Compound  Space group  Theory  Bulk modulus [GPa]
V₅S₄  I4/m, #87  DFT (PBE)  135